DFT results

formula, space group, case, functional, remark, defect formation enthalpy with the Fermi energy at midgap [eV]
chalcopyrite CdSiAs2, I-42d, "Al on Si's site, in the growth that favours it most", r2SCAN with HSE06 band edges, -, 0.06
CaTe2O5, P21/c, "F on O's site, site 4e at 0.48 0.61 0.09, in the growth that favours it most", r2SCAN with HSE06 band edges, further charges may be stable, 0.72
SnPF₇, P1, "O substituting for F, lattice site 1a (0.03 0.95 0.43), growth environment most favourable for its incorporation", r2SCAN+rVV10 with HSE06 band edges, -, 0.58
Ca(OH)Cl, P63mc, "interstitial O, in the growth that favours it most", r2SCAN with HSE06 band edges, -, 2.21
SrSeO₃ (strontium selenite), P2₁/m, "Er substituting for Sr, at the allowed chemical potentials that minimize its formation energy", r2SCAN with HSE06 band edges, -, 1.08
CdCu₂SiTeSe₃, Cm, "interstitial H, at the allowed chemical potentials that minimize its formation energy", r2SCAN with HSE06 band edges, -, 1.72
RhGeTe₃, R-3, "vacancy on the Rh sublattice, at the allowed chemical potentials that minimize its formation energy", r2SCAN+rVV10 with HSE06 band edges, further charges may be stable, 1.32
Al2MoO6, P42/mnm, "Sm on Mo's site, in the growth that favours it most", r2SCAN with HSE06 band edges, further charges may be stable, 7.86